{"compound": "MgRhIn", "space_group": "F-43m", "method": "PBEsol", "G-modulus [GPa]": 24, "Young's modulus (Y) [GPa]": 67}
{"compound": "orthorhombic GaInO3", "space_group": "Pnma, #62", "method": "r2SCAN", "G-modulus [GPa]": 62, "Young's modulus (Y) [GPa]": 164}
{"compound": "rhombohedral CaHfB2O6", "space_group": "R-3, #148", "method": "r2SCAN", "G-modulus [GPa]": 62, "Young's modulus (Y) [GPa]": 159}
{"compound": "rhombohedral Re5W3Zr4", "space_group": "R-3m, #166", "method": "r2SCAN", "G-modulus [GPa]": 71, "Young's modulus (Y) [GPa]": 195}
{"compound": "monoclinic HfI2Cl2", "space_group": "P2/c, #13", "method": "r²SCAN+rVV10", "G-modulus [GPa]": 8, "Young's modulus (Y) [GPa]": 19}
{"compound": "rhombohedral NiW4Si8P16", "space_group": "R3m, #160", "method": "r²SCAN+rVV10", "G-modulus [GPa]": 50, "Young's modulus (Y) [GPa]": 125}
{"compound": "trigonal Hf5Bi2N4", "space_group": "P-3m1, #164", "method": "r²SCAN+rVV10", "G-modulus [GPa]": 55, "Young's modulus (Y) [GPa]": 140}
{"compound": "tetragonal Zr8Ge8Sb2AsTe5", "space_group": "P4mm, #99", "method": "r2SCAN", "G-modulus [GPa]": 67, "Young's modulus (Y) [GPa]": 163}